Computed values

Compound  System  Theory  Remark  Mean metal–ligand bond length of surface NH2 species attached to 1 metal centre [angstrom]  Mean net Bader charge of NH2 attached to 1 cation at the surface [e]  Mean metal–ligand bond length of surface NH3 species attached to 1 metal centre [angstrom]  Mean net Bader charge of NH3 attached to 1 cation at the surface [e]  Mean d(M–O_2c) at the surface [angstrom]  Average Bader charge of 2-fold coordinated surface O [e]
free-standing TiO2 in the rutile structure (P42/mnm, (001) slab, thickness = 10 cation layers)  2×2 slab, coverage of 4 NH3 per 84 Å² on each face  r2SCAN+rVV10  not checked against measurements  2.01  -0.59  2.23  0.07  1.87  -1.15